{"compound": "In2Sc4O9", "space_group": "P-3c1", "system": "Sc self-interstitial", "method": "r2SCAN with HSE06 band edges", "remark": "further charges may be stable", "transition level ε(3+/2+) measured from the VBM [eV]": 3.79, "transition level ε(3+/2+) measured down from the CBM [eV]": 1.64, "transition level ε(2+/+) measured from the VBM [eV]": 4.60, "transition level ε(2+/+) measured down from the CBM [eV]": 0.83}
{"compound": "Al2SbAs", "space_group": "P-4m2", "system": "interstitial H", "method": "HSE06 hybrid DFT", "transition level ε(+/-) measured from the VBM [eV]": 0.71, "transition level ε(+/-) measured down from the CBM [eV]": 0.67}
{"compound": "Bi2Ca4O", "space_group": "I4/mmm", "system": "(001)-oriented surface, outermost layer Ca, subsurface Bi", "method": "r2SCAN+rVV10", "occupied surface-state energy relative to the VBM [eV]": 0.15, "scalar surface stress ½ Tr f (positive if tensile) [N/m]": 0.6}
{"compound": "monoclinic zirconia", "system": "O self-interstitial", "method": "DD-RSH-CAM", "transition level ε(2+/+) measured from the VBM [eV]": 1.52, "transition level ε(2+/+) measured down from the CBM [eV]": 4.65, "transition level ε(+/0) measured from the VBM [eV]": 1.56, "donor ionization energy (+/0) [eV]": 4.60, "transition level ε(0/2-) measured from the VBM [eV]": 3.22, "transition level ε(0/2-) measured down from the CBM [eV]": 2.94}
{"compound": "cesium hexachlorogermanate", "space_group": "Fm-3m", "system": "Cs self-interstitial", "method": "r2SCAN+rVV10 with HSE06 band edges", "remark": "further charges may be stable", "unpaired electron count at charge +1": 0.00, "unpaired electron count at charge 0": 1}
{"compound": "post-perovskite MgGeO3", "space_group": "Cmcm", "system": "interstitial H", "method": "HSE06 hybrid DFT", "remark": "further charges may be stable", "transition level ε(+/0) measured from the VBM [eV]": 4.72, "donor ionization energy (+/0) [eV]": 0.01}
{"compound": "3C-silicon carbide", "system": "defect pair of a H interstitial and a B atom occupying a C lattice site", "method": "HSE06 hybrid DFT", "transition level ε(+/0) measured from the VBM [eV]": 0.01, "donor ionization energy (+/0) [eV]": 2.21}
{"compound": "Y5ScMg4", "space_group": "P4/mmm", "system": "(001) surface, ending in Mg over Y and Sc", "method": "r2SCAN meta-GGA", "work function [eV]": 3.46}